Computed values

Within PBEsol ΔSCF on r²SCAN+rVV10 geometries, a C atom (in CH3O; bonded to 3 H and O) of reacted MeOH (split into CH3O (on Ga) and H (on O)) on amorphous InGaZnO4 with 6.9 OH groups/nm² (0.86 nm⁻² coverage) (remark: not checked against measurements; one small patch, and a learned potential made the glass; the surface is metastable, as it has a lower form; other products may be lower) is found to have a core-level C 1s binding-energy shift (relative to C bonded to 3 H and O in gaseous MeOH) of -1.57 eV.